{"formula": "(010)-oriented In2 Mg1 Pd1 Pt2 Zr3 surface", "sg": "No. 38", "case": "film 6.5 angstroms in thickness", "xc": "DFT-r2SCAN", "work function [eV]": 4.0}
{"formula": "Ta-Ni compound TaNi₃", "sg": "No. 194", "case": "(101̄0)-oriented surface, film 8.8 angstroms in thickness", "xc": "TASK", "work function [eV]": 4.3}
{"formula": "Mg-Sc-Cu compound MgSc₆Cu₅", "sg": "No. 65", "case": "(010)-oriented surface, film 6.9 angstroms in thickness", "xc": "DFT-PBEsol", "work function [eV]": 3.5}
{"formula": "Co-Ag-Cu compound Co₂AgCu", "sg": "No. 166", "case": "(112̄0)-oriented surface, film 6.5 angstroms in thickness", "xc": "DFT-HSE06", "work function [eV]": 4.1}
{"formula": "Lu-Rh-Sn compound LuRhSn", "sg": "No. 189", "case": "(101̄0)-oriented surface, film 6.5 angstroms in thickness", "xc": "DFT-PBEsol", "work function [eV]": 3.7}
{"formula": "molybdenum carbide Mo₂C", "sg": "No. 162", "case": "(101̄0)-oriented surface, film 18.0 angstroms in thickness", "xc": "DFT-HSE06", "work function [eV]": 4.5, "experiment": "Mo2C (phase not stated): work function = 4.74 eV"}
{"formula": "tin antimonide SnSb₃", "sg": "No. 166", "case": "(101̄1)-oriented surface, film 12.3 angstroms in thickness", "xc": "HISS+SOC", "work function [eV]": 4.5}
{"formula": "(110)-oriented fluorite-type PtSn₂ surface", "case": "film 6.8 angstroms in thickness", "xc": "vdW-DF3-opt1", "work function [eV]": 4.6}
{"formula": "RuCo2PtAl4", "case": "(11-20) film, about 8 Å thick ({110} on the underlying cubic axes), with Ga for the outermost Al", "xc": "DFT-PBEsol", "work function [eV]": 4.9}
{"formula": "Ru-Rh-Pt-Al compound RuRhPt₂Al₄", "sg": "No. 99", "case": "(110)-oriented surface, film 10.9 angstroms in thickness", "xc": "r2SCAN+SOC", "work function [eV]": 4.9}
{"formula": "Zr-Cu-Al compound ZrCuAl", "sg": "No. 187", "case": "(112̄0)-oriented surface, film 8.4 angstroms in thickness", "xc": "DFT-HSE06", "work function [eV]": 4.2}
{"formula": "RuP3", "sg": "P-1", "case": "(001) surface, 18.1 Å film", "xc": "DFT-PBEsol", "work function [eV]": 5.1}
{"formula": "Zr10Ga6N", "sg": "P-31m", "case": "(10-11) surface, 8.7 Å film", "xc": "DFT-PBEsol", "work function [eV]": 3.5}
{"formula": "scandium iron telluride Sc₄FeTe", "sg": "No. 15", "case": "(010)-oriented surface, film 12.1 angstroms in thickness", "xc": "DFT-PBEsol", "work function [eV]": 3.3}
{"formula": "Mg-Mn-Ga compound Mg₆MnGa₂", "case": "(10-10) film, ~14 Å thick, indexed on the ordered crystal's axes, outermost Ga replaced by Sn", "xc": "HSE12s", "remark": "doubtful", "work function [eV]": 4.0}
{"formula": "Ti-Ni-Al compound TiNiAl₂", "sg": "No. 63", "case": "(001)-oriented surface, film 6.2 angstroms in thickness", "xc": "r2SCAN+rVV10", "work function [eV]": 4.0}